Simulation summary

NH3-assisted hydrolysis of the Si–N bond in the silicon nitride cluster model Si(NH2)2(OH)-N(SiH3)2 in aqueous solution, extra explicit waters: 3, etchant: 1 M, mechanism: associative; ωB97M-V/C-PCM//B3LYP-D4 (remark: this method missed its lab check; the change with temperature is unreliable; probably overstates the barrier, as another protonated group would leave first; ωB97M-V's Si-N barriers are far below those from measured etch rates); log10 k (Eyring, per bond, k in s⁻¹, 80 °C, 1 M etchant) -0.4
Zr–N bond cleavage in ZrF3-NH2 (a cluster model of an oxidized zirconium nitride surface) by OH⁻ in aqueous solution, 3 extra explicit H2O, [etchant] = 1 M, hydrolysis pathway; r2SCAN-D4/SMD//B3LYP-D4 (remark: this method missed its lab check; the change with temperature is unreliable; the metal has fewer neighbors than in many solids, so may react far more easily than its film; the metal may hold too few waters; ωB97M-V's barriers on metals are below measured ones); log10 k (Eyring, per bond, k in s⁻¹, 80 °C, 1 M etchant) 6.4
cleavage of the Ta–O bond by HF in water for the TaO(OH)2-OTaO(OH)2 cluster model of Ta2O5, 4 extra explicit H2O, [etchant] = 1 M, incoming ligand coordinates to the metal first; ωB97M-V/C-PCM//B3LYP-D4 (remark: this method missed its lab check; the change with temperature is unreliable; the vibrations don't confirm a saddle; the metal has fewer neighbors than in many solids, so may react far more easily than its film; the metal may hold too few waters; ωB97M-V's barriers on metals are below measured ones; forms with a further bridge, which can be much lower, were left out); log10 k (Eyring, per bond, k in s⁻¹, 80 °C, 1 M etchant) -0.3
the aqueous cleavage of the Ge-Si bond of Ge(OH)3-SiH3 (a cluster model of SiGe) by F⁻ with NH4⁺, 3 further explicit waters, etchant at 1 mol/L, its parts already together, associative path; ωB97M-V/C-PCM//B3LYP-D4 (remark: this method missed its lab check; the change with temperature is unreliable; ωB97M-V's barriers for Ge and SiGe are far above those from measured etch rates); log10 of the per-bond transition state theory rate in s⁻¹ at 80 °C with 1 M preformed etchant complex -9.4
the aqueous cleavage of the Si-Ge bond of SiH2(GeH3)-GeH3 (a cluster model of SiGe) by water, 4 further explicit waters, in pure water, direct path with no adduct; PBE0-D3(BJ)/SMD//B3LYP-D4 (remark: this method missed its lab check; the change with temperature is unreliable; ωB97M-V's barriers for Ge and SiGe are far above those from measured etch rates); log10(k_Eyring/s⁻¹) per bond at 80 °C in pure water -7.0; log10(k_Eyring/s⁻¹) per bond at 160 °C in pure water -5.0
hydrolytic cleavage of the silicon–germanium bond of the SiGe model compound SiH2(OH)-GeH3 facilitated by aqueous NH3, extra explicit waters: 3, etchant: 1 M, mechanism: associative; PBE0-D3(BJ)/SMD//B3LYP-D4 (remark: this method missed its lab check; the change with temperature is unreliable; ωB97M-V's barriers for Ge and SiGe are far above those from measured etch rates); log10 k (Eyring, per bond, k in s⁻¹, 80 °C, 1 M etchant) 4.8
wet-chemical scission of the tin silicate model compound SiF3–OSn(OH)3 at its Si–O linkage by F⁻ in aqueous medium, extra explicit waters: 3, etchant: 1 M, mechanism: associative; ωB97M-V/C-PCM//B3LYP-D4 (remark: this method missed its lab check; the change with temperature is unreliable; the metal has fewer neighbors than in many solids, so may react far more easily than its film; the metal may hold too few waters; forms with a further bridge, which can be much lower, were left out); log10 k (Eyring, per bond, k in s⁻¹, 80 °C, 1 M etchant) 8.1
the aqueous cleavage of the Ge-O bond of GeF3-OSi(OH)3 (a cluster model of a silicate of Ge) by water, 3 further explicit waters, in pure water, associative path; r2SCAN-D4/SMD//B3LYP-D4 (remark: this method missed its lab check; the change with temperature is unreliable); log10(k_Eyring/s⁻¹) per bond at 80 °C in pure water 6.1; log10(k_Eyring/s⁻¹) per bond at 160 °C in pure water 7.2
aqueous Si-C hydrolysis of low-k OSG (cluster model Si(OH)3-CH3), explicit solvation +6 H2O, pure water, dissociative mechanism; LC-ωPBE-D3(BJ)/SMD//B3LYP-D4 (remark: this method missed its lab check; the change with temperature is unreliable); log10(k_Eyring/s⁻¹) per bond at 80 °C in pure water -17.6; log10(k_Eyring/s⁻¹) per bond at 160 °C in pure water -13.7
neutral Si–O bond hydrolysis in Si(OH)3–OSi(OH)3 (SiO2 cluster model) in water, +6 explicit H2O, pure H2O, associative; r2SCAN-D4/SMD//B3LYP-D4 (remark: this method missed its lab check; the change with temperature is unreliable); log10(k_Eyring/s⁻¹) per bond at 80 °C in pure water 1.9; log10(k_Eyring/s⁻¹) per bond at 160 °C in pure water 2.9
neutral Cd–Se bond hydrolysis in Cd(OH)(H2O)2–SeH (CdSe cluster model) in water, extra explicit H2O: 3, medium: pure water, reaction: hydrolysis; LC-ωPBE-D3(BJ)/SMD//B3LYP-D4 (remark: this method missed its lab check; the change with temperature is unreliable; the metal has fewer neighbors than in many solids, so may react far more easily than its film; the metal may hold too few waters; ωB97M-V's barriers on metals are below measured ones); log10(k_Eyring/s⁻¹) per bond at 80 °C in pure water 3.6; log10(k_Eyring/s⁻¹) per bond at 160 °C in pure water 3.6
the aqueous cleavage of the Si-N bond of SiF3-NHCH3 (a cluster model of SiCN) by HF with H3O⁺, 3 further explicit waters, etchant at 1 mol/L, its parts already together, associative path; LC-ωPBE-D3(BJ)/SMD//B3LYP-D4 (remark: this method missed its lab check; the change with temperature is unreliable; ωB97M-V's Si-N barriers are far below those from measured etch rates); log10 of the per-bond transition state theory rate in s⁻¹ at 80 °C with 1 M preformed etchant complex 1.2